Computed values

When the reaction HCHO* → HCO* + H* on Mo(110) precovered with 1.7 C6H6 per nm² (1.75 nm² cell) is calculated with harmonic transition-state theory on optB88-vdW//rev-vdW-DF2 (remark: the same calculation in rev-vdW-DF2 missed its lab check on clean surfaces' barriers), the log10(k_1/s⁻¹), forward step, T = 200 °C is 9.8, the log10(k_1/s⁻¹), forward step, T = 300 °C is 10.4, the log10(k_1/s⁻¹), forward step, T = 400 °C is 10.9 and the log10(k_rev/s⁻¹) at 300 °C, per site at unit coverages is 5.4. We ran DD-r2SCAN on vanadium replacing Si next to B replacing C in 4H-carborundum (in its lowest form at each charge) (remark: not checked against measurements) and found that its lowest principal value of the elastic dipole tensor for q = -1, E_F = E_VBM (positive = expansive) is 8.1 eV, its second-largest principal value of the elastic dipole tensor P_ij at q = -1 with the Fermi level at the valence band edge (positive sign for expansion) is 13.6 eV and its elastic dipole tensor, max. principal value (q = -1, E_F at VBM, > 0 for expansion) is 15.6 eV.